Computed values

[r²SCAN+rVV10] Na3Li3Cl4I2 in P2/m, neutral Cl monovacancy (V(Cl)) (site 2 of 2), 24-atom supercell: net spin moment of the cell = 1 μB, largest spin moment on one atom = 0.022 μB
[DFT (PBE)] SiO2 in P3_121, neutral H interstitial (H(i)), 27-atom supercell: net spin moment of the cell = 1 μB, largest spin moment on one atom = 0.072 μB
[rev-vdW-DF2] WMoS4 in Pmma, neutral W vacancy, 24-atom cell (remark: doubtful: the moment doesn't fit the electron count, so bands are partly filled on this k-mesh): net spin moment of the cell = 1.74 μB, largest spin moment on one atom = 0.277 μB
[DFT (PBEsol)] ordered Mg0.75Cd0.25F2 in Pmmm, neutral F monovacancy (V(F)) (site 2 of 4), 36-atom supercell (remark: doubtful): net spin moment of the cell = 0.332 μB, largest spin moment on one atom = 0.049 μB